Task: estimate the DFT-r2SCAN result for TaIrGe (space group F-43m).
Answer: average Bader charge of Ta 1.61 e, average Bader charge of Ir -1.65 e and average Bader charge of Ge 0.05 e

Task: estimate the DFT-r2SCAN result for NaBaUN₃ (space group C2/c, #15).
Answer: electron effective mass 3.50 mₑ

Q: What does r2SCAN+rVV10 give for C₁₂H₁₀Cl₃N₂Sb (space group P1̄, #2)?
A: The Sb 5s PDOS per atom integrated over occupied states is 1.9, the centroid of the occupied Sb 5s PDOS (E_VBM = 0) is -7.02 eV, the Sb 5p PDOS per atom integrated over occupied states is 1.7, the centroid of the occupied Sb 5p PDOS (E_VBM = 0) is -3.73 eV, the Cl 3p PDOS per atom integrated over occupied states is 5.5 and the centroid of the occupied Cl 3p PDOS (E_VBM = 0) is -2.14 eV.

Task: estimate the DFT-r2SCAN result for CrHfN₂ (space group R3̄m, #166).
Answer: average Bader charge of Cr 1.45 e, average Bader charge of Hf 2.17 e and average Bader charge of N -1.81 e